We ran r2SCAN on diffusion of the Ru vacancy along the coincidence interface of RuAl(110) with Ti-terminated TiN(111) (13:21 lattice match, 11.3° rotation, strains of 1.7% and -1.2% in TiN) (remark: this method missed its lab check; an idealized interface) and found that its energy of the defect at the boundary minus that of the same defect in bulk RuAl is -0.32 eV.
We ran r2SCAN on interstitial H hopping along the Σ5 (210)[001] symmetric tilt grain boundary in RuAl with the CsCl structure (remark: not checked against measurements) and found that its energy of the defect at the boundary minus that of the same defect in bulk RuAl is -0.41 eV.